When subsurface H_i in Cu(110) (1.8 × 10¹⁴ H atoms/cm², most stable position down to a depth of 2.15 Å) is calculated with RPBE on rescaled rev-vdW-DF2 geometries (remark: the same calculation in rev-vdW-DF2 missed its lab check on pure metals), the incorporation energy of H with μ_H = ½ E(H2) (gas-phase molecule, negative if exothermic) is 0.54 eV and the relative energy vs. surface H is 0.49 eV.
When atomic oxygen incorporated interstitially just below the Si-terminated (10-12) facet of TaSi2 (1.0 O/nm², most stable site at a depth of 2.15–4.3 Å) is calculated with rev-vdW-DF2 (remark: this method missed its lab check on pure metals), the absorption energy (μ_O = E(H2O) − E(H2), gas-phase references, exothermic negative) is 1.50 eV and the relative energy vs. surface O is 3.06 eV.
We ran RPBE on rescaled rev-vdW-DF2 geometries on subsurface O_i beneath Co/Si-terminated CoSi(100) (1.3 O/nm², most stable site at a depth of 2.15–4.3 Å) (remark: the same calculation in rev-vdW-DF2 missed its lab check on pure metals; the clean slab may be magnetic) and found that its absorption energy (μ_O = E(H2O) − E(H2), gas-phase references, exothermic negative) is 3.43 eV.
When subsurface interstitial N under the Al(111) surface (2.0 N atoms/nm², most stable site up to 2.15 Å deep) is calculated with rev-vdW-DF2 (remark: this method missed its lab check on pure metals), the ΔE_abs for NH3(g) → N(abs) + 3/2 H2(g) (negative if exothermic) is -0.36 eV and the relative energy vs. surface N is 0.11 eV.
When interstitial hydrogen beneath the stepped Mo(321) surface (1.8 × 10¹⁴ H atoms/cm², most stable position down to a depth of 2.15 Å) is calculated with RPBE on rescaled rev-vdW-DF2 geometries (remark: the same calculation in rev-vdW-DF2 missed its lab check on pure metals), the incorporation energy of H with μ_H = ½ E(H2) (gas-phase molecule, negative if exothermic) is 0.69 eV and the relative energy vs. surface H is 1.35 eV.
When subsurface O_i in Rh(110) (1.6 O/nm², most stable site at a depth of 2.15–4.3 Å) is calculated with RPBE on rescaled rev-vdW-DF2 geometries (remark: the same calculation in rev-vdW-DF2 missed its lab check on pure metals), the absorption energy (μ_O = E(H2O) − E(H2), gas-phase references, exothermic negative) is 3.84 eV and the relative energy vs. surface O is 3.41 eV.
When Si-terminated C54-TiSi2(111) with subsurface interstitial S (axes a < b < c, 1.5 S atoms/nm², most stable site 2.15 to 4.3 Å deep) is calculated with RPBE on rescaled rev-vdW-DF2 geometries (remark: the same calculation in rev-vdW-DF2 missed its lab check on pure metals; the clean surface is partly reconstructed; metastable, as a structure with a displaced host atom lies over 1 eV lower), the absorption energy (μ_S = E(H2S) − E(H2), gas-phase references, exothermic negative) is 4.39 eV and the relative energy vs. surface S is 5.35 eV.
We ran RPBE on rescaled rev-vdW-DF2 geometries on subsurface C_i beneath Ni/Si-terminated NiSi(111) (axes b < a < c, 1.3 C atoms/nm², most stable site 2.15 to 4.3 Å deep) (remark: the same calculation in rev-vdW-DF2 missed its lab check on pure metals) and found that its carbon absorption energy from CH4 gas with release of 2 H2 to the gas phase (positive = endothermic) is 3.67 eV and its relative energy vs. surface C is 1.45 eV.